TiMnIrGe [F-43m], at 600 K
functional: r2SCAN meta-GGA
frequency below which heat is carried in 100 nm grains (50%): 93 cm-1
frequency below which heat is carried in 100 nm grains (90%): 238 cm-1